Within DFT-PBE, a magnesium dopant on a silicon site (Mg_{Si}) (site 1 of 6) in ordered Si0.5Sn0.5 (P3m1) (with 16.7% magnesium) is found to have a density of electronic states g(E) within roughly 0.4 eV on either side of the Fermi level of 0.225 states/eV per atom.